First-principles data

Q: What does r2SCAN give for a substitutional Y impurity in alpha-germanium (at the experimental lattice parameters, charge state +1) (remark: such values missed their lab check; one k-point can split like atoms by about 0.3 eV)?
A: The initial-state Ge 2p core-level binding-energy shift relative to the perfect crystal (single atom 2.5 Å from the defect center, lower value of the 2 inequivalent sites at that distance) is -0.41 eV, the Ge 2p BE(defective) − BE(pristine), initial state only, 2-atom mean for the higher-valued of 2 kinds of site at 2.5 Å from the defect centre is -0.34 eV, the initial-state Ge 2p core-level binding energy shift relative to the pristine crystal for an atom 2.8 Å from the defect center is 0.38 eV, the initial-state Ge 2p core-level binding-energy shift relative to the perfect crystal, averaged over 3 atoms 3.4 Å from the defect center is 0.37 eV, the initial-state Ge 2p core-level binding-energy shift relative to the perfect crystal, averaged over 3 atoms 4.0 Å from the defect center is 0.35 eV and the initial-state Ge 2p core-level binding-energy shift relative to the perfect crystal, averaged over 2 atoms 4.2 Å from the defect center is -0.01 eV.